{"formula": "I4/mmm Ca4P2O(001) on Ia-3 Lu2O3(100)", "xc": "r2SCAN+rVV10 with HSE06 band edges", "valence offset (film less substrate) [eV]": 3.42, "conduction offset (film less substrate) [eV]": -0.259}
{"formula": "rhombohedral magnesium titanate (01-12) deposited on monoclinic niobium pentoxide (100)", "xc": "r2SCAN+rVV10 with HSE06 band edges", "valence offset (film less substrate) [eV]": -0.466, "conduction offset (film less substrate) [eV]": 0.694}
{"formula": "orthorhombic potassium triselenide (100) deposited on tetragonal cadmium tin arsenide (110)", "xc": "r2SCAN+rVV10 with HSE06 band edges", "valence offset (film less substrate) [eV]": -0.859, "conduction offset (film less substrate) [eV]": 0.434}
{"formula": "monoclinic dicopper tin trisulfide (010) deposited on cubic aluminum arsenide (100)", "xc": "r2SCAN+rVV10 with HSE06 band edges", "valence offset (film less substrate) [eV]": 0.468, "conduction offset (film less substrate) [eV]": -0.910}
{"formula": "rhombohedral La2GeI2 (0001) deposited on orthorhombic silver thiophosphate (010)", "xc": "r2SCAN+rVV10 with HSE06 band edges", "valence offset (film less substrate) [eV]": 0.952, "conduction offset (film less substrate) [eV]": -0.708}
{"formula": "cubic calcium sulfide (100) deposited on monoclinic Ba2ZnO3 (001)", "xc": "r2SCAN+rVV10 with HSE06 band edges", "valence offset (film less substrate) [eV]": 0.523, "conduction offset (film less substrate) [eV]": -0.551}
{"formula": "cubic rubidium bromide (100) deposited on orthorhombic beryllium silicon nitride (010)", "xc": "r2SCAN+rVV10 with HSE06 band edges", "valence offset (film less substrate) [eV]": -1.21, "conduction offset (film less substrate) [eV]": -2.36}
{"formula": "F-43m GaSb(110) on Pnma GeSe(001)", "xc": "r2SCAN+rVV10 with HSE06 band edges", "valence offset (film less substrate) [eV]": 0.161, "conduction offset (film less substrate) [eV]": -0.556}
{"formula": "tetragonal barium molybdate (101) deposited on rhombohedral antimony telluride (0001)", "xc": "r2SCAN+rVV10 with HSE06 band edges", "valence offset (film less substrate) [eV]": -2.50, "conduction offset (film less substrate) [eV]": 2.81}
{"formula": "cubic rubidium calcium fluoride (100) deposited on tetragonal tin dioxide (100)", "xc": "r2SCAN+rVV10 with HSE06 band edges", "valence offset (film less substrate) [eV]": -1.64, "conduction offset (film less substrate) [eV]": 4.23}
{"formula": "fluorite calcium fluoride (110) deposited on tetragonal lead titanate (100)", "xc": "r2SCAN+rVV10 with HSE06 band edges", "valence offset (film less substrate) [eV]": -3.62, "conduction offset (film less substrate) [eV]": 3.02}
{"formula": "pyrochlore calcium pyrotantalate (110) deposited on cubic indium phosphide (110)", "xc": "r2SCAN+rVV10 with HSE06 band edges", "valence offset (film less substrate) [eV]": -0.674, "conduction offset (film less substrate) [eV]": 1.66}
{"formula": "cubic rubidium oxide (110) deposited on silica (001) [P41212], lattice match 4", "xc": "r2SCAN+rVV10 with HSE06 band edges", "valence offset (film less substrate) [eV]": 4.90, "conduction offset (film less substrate) [eV]": 0.0908}
{"formula": "monoclinic zirconium trisulfide (001) deposited on rhombohedral bismuth telluride (0001)", "xc": "r2SCAN+rVV10 with HSE06 band edges", "valence offset (film less substrate) [eV]": -1.37, "conduction offset (film less substrate) [eV]": 0.336}
{"formula": "Pmc21 ScAlN2(100) [wurtzite (11-20)] on R-3c CaCO3(10-11)", "xc": "r2SCAN+rVV10 with HSE06 band edges", "valence offset (film less substrate) [eV]": 1.93, "conduction offset (film less substrate) [eV]": -0.995}
{"formula": "rock-salt lithium fluoride (100) deposited on rock-salt lithium hydride (100)", "xc": "r2SCAN+rVV10 with HSE06 band edges", "valence offset (film less substrate) [eV]": -4.89, "conduction offset (film less substrate) [eV]": 3.00}
{"formula": "tetragonal InPS4 (100) deposited on rock-salt magnesium oxide (100)", "xc": "r2SCAN+rVV10 with HSE06 band edges", "valence offset (film less substrate) [eV]": -0.709, "conduction offset (film less substrate) [eV]": -3.94}
{"formula": "cubic sodium fluoride (100) deposited on cubic cadmium selenide (110)", "xc": "r2SCAN+rVV10 with HSE06 band edges", "valence offset (film less substrate) [eV]": -3.96, "conduction offset (film less substrate) [eV]": 3.49}
{"formula": "I-4 Cu2ZnSnSe4(100) on Fm-3m Na2O(110)", "xc": "r2SCAN+rVV10 with HSE06 band edges", "valence offset (film less substrate) [eV]": 1.19, "conduction offset (film less substrate) [eV]": -1.64}
{"formula": "orthorhombic molybdenum trioxide (100) deposited on rock-salt cadmium oxide (100)", "xc": "r2SCAN+rVV10 with HSE06 band edges", "valence offset (film less substrate) [eV]": -1.49, "conduction offset (film less substrate) [eV]": 0.835}
{"formula": "cubic ScPtSb (110) deposited on cubic rubidium bromide (100)", "xc": "r2SCAN+rVV10 with HSE06 band edges", "valence offset (film less substrate) [eV]": 4.69, "conduction offset (film less substrate) [eV]": 0.106}
{"formula": "I-42m Cu2WS4(001) on P-3m1 SrMg2As2(0001)", "xc": "r2SCAN+rVV10 with HSE06 band edges", "valence offset (film less substrate) [eV]": -1.91, "conduction offset (film less substrate) [eV]": -1.47}
{"formula": "perovskite gadolinium orthogallate (001) deposited on orthorhombic germanium selenide (001)", "xc": "r2SCAN+rVV10 with HSE06 band edges", "remark": "4f levels left out", "valence offset (film less substrate) [eV]": -2.62, "conduction offset (film less substrate) [eV]": 1.87}
{"formula": "monoclinic gallium oxide (100) deposited on monoclinic alumina (100)", "measured": "the interface of Ga2O3 with Al2O3: valence band offset 0.48 eV (in size, film on (-201) Ga2O3, XPS), conduction band offset 1.65 eV (Al2O3's edge is the higher, film on (-201) Ga2O3, XPS)", "xc": "r2SCAN+rVV10 with HSE06 band edges", "valence offset (film less substrate) [eV]": -0.555, "conduction offset (film less substrate) [eV]": -3.03}